Simulation summary

Co₂Hf₃Rh in Cmmm, orthorhombic by r2SCAN → cell volume per atom 15.9 Å^3/atom
Cd2Ge2P3As in C2 by WC → electron effective mass m* 0.05 m₀
BiSc₅ in Cmmm, orthorhombic by MACE-MPA-0 (machine-learned potential) → G_Hill 27.80 GPa, VRH Young's modulus 71.30 GPa, Poisson's ratio (Voigt–Reuss–Hill average) 0.282, longitudinal wave velocity of the polycrystalline aggregate 4.304 km/s, transverse wave speed cT in a polycrystalline solid 2.370 km/s, θD from the mean sound velocity 271.7 K
Pb₅SSe₂Te₂ in Immm, orthorhombic, neutral missing Se atom (v(Se)), 30 atoms per supercell, pure elements as reference by HSE06 (remark: doubtful: a reported test of magnetic order or of stability may not show what is said of it) → ΔEf 2.42 eV